Simulation summary

* LaCuSiS4 in #82: HSE06 hybrid DFT calculated minimum vertical gap between the valence and conduction bands 1.67 eV
* CsFeTe2 in #119: r2SCAN+rVV10 calculated minimum vertical gap between the valence and conduction bands 0.80 eV
* Cr3N2 in #139: r2SCAN meta-GGA volume per atom 10 Å³/atom
* dicesium selenide (Cs2Se) in #123: rev-vdW-DF2 volume per atom 49 Å³/atom
* Li2ErYTe4 in #166: r2SCAN+rVV10 formation enthalpy -1.5 eV per atom
* silver gallium ditelluride (AgGaTe2) in #122: r2SCAN meta-GGA crystallographic density Dx 5.85 g/cm^3, formation energy ΔEcp relative to the most competing phases -40 meV atom⁻¹, cohesive energy of the solid 2.90 eV per atom [observed: density 6.05 g/cm³ (chalcopyrite, X-ray), cohesive energy 2.81 eV per atom (mass spectrometry)]
* TaRhSn in #189: r2SCAN meta-GGA crystallographic density Dx 12.94 g/cm^3, formation energy ΔEcp relative to the most competing phases 291 meV atom⁻¹, cohesive energy of the solid 5.79 eV per atom, density of states at the Fermi level 0.75 per eV per atom
* Li2FeO4 in #82: DFT (PBE) largest atomic magnetic moment 1.14 μ_B, saturation magnetisation μ_0M_s 0.00 T, energy of the lowest non-ferromagnetic order relative to the ferromagnetic state -28.5 meV per magnetic atom
* Eu(PF6)Cl in #160: r2SCAN+U, with Eu²⁺ and U = 5 eV position of the lowest unoccupied 4f level (r2SCAN+U) 12.7 eV, position of the highest occupied 4f level (r2SCAN+U) 1.9 eV
* MgZnGe2P4 in #82: HSEsol calculated minimum vertical gap between the valence and conduction bands 1.95 eV, crystallographic density Dx 3.61 g/cm^3, formation energy ΔEcp relative to the most competing phases 22 meV atom⁻¹
* Li3AsF6 in C2/m: r2SCAN meta-GGA formation enthalpy -2.8 eV per atom
* NiMnO3 in #161: r2SCAN+U largest atomic magnetic moment 2.62 μ_B, saturation magnetisation μ_0M_s 0.25 T, energy of the lowest non-ferromagnetic order relative to the ferromagnetic state -33 meV per magnetic atom [observed: NiMnO3 (R-3): ordered moment 2.2 μB (for Mn, neutron diffraction); NiMnO3 (ilmenite, R-3): saturation magnetisation 0.126 T (298 K)]
* Zr3Co4Sn3 in #44: r2SCAN meta-GGA formation enthalpy -0.4 eV per atom
* Rb3NaO in #221: r2SCAN meta-GGA formation enthalpy -0.5 eV per atom
* KCuNiF6 in #166: r2SCAN+U calculated minimum vertical gap between the valence and conduction bands 0.78 eV
* SrMnF4 in #36: DFT (PBE) crystallographic density Dx 3.96 g/cm^3, formation energy ΔEcp relative to the most competing phases 35 meV atom⁻¹, cohesive energy of the solid 4.79 eV per atom
* Lu2HgS4 in Fd-3m: r2SCAN meta-GGA volume per atom 24 Å³/atom
* CoCr3S6 in #146: r2SCAN meta-GGA largest atomic magnetic moment 2.72 μ_B, saturation magnetisation μ_0M_s 0.64 T, energy of the lowest non-ferromagnetic order relative to the ferromagnetic state 7 meV per magnetic atom
* Na2CuAlAs2 in #49: r2SCAN meta-GGA volume per atom 19 Å³/atom
* BaHg3S4 in I222: HSEsol calculated minimum vertical gap between the valence and conduction bands 2.51 eV, calculated SOC-corrected band gap 2.07 eV, crystallographic density Dx 6.93 g/cm^3, formation energy ΔEcp relative to the most competing phases 17 meV atom⁻¹
* BeCN2 in #160: r2SCAN+rVV10 crystallographic density Dx 2.28 g/cm^3, cohesive energy of the solid 5.81 eV per atom
* nickel phosphorus triselenide (NiPSe3) in #148: r2SCAN+rVV10 calculated minimum vertical gap between the valence and conduction bands 1.30 eV [observed: NiPSe3 (C2/m): optical gap 1.2 eV]
* RbLi2YF6 in #11: r2SCAN meta-GGA shear modulus 29 GPa, elastic modulus (E) 73 GPa
* La3SnSe3 in #5: r2SCAN meta-GGA volume per atom 29 Å³/atom